DFT results

* La2PtO4 [I4/mmm]: r2SCAN volume per atom 15.0 Å³/atom
* BaLa4Ti4O15 [P3c1]: HSE06 volume per atom 12.6 Å³/atom
* monoclinic Nb2SeTe2 [C2/m, monoclinic]: r2SCAN volume per atom 23.6 Å³/atom
* monoclinic BaMg5O6 [C2/m, monoclinic]: r2SCAN volume per atom 11.5 Å³/atom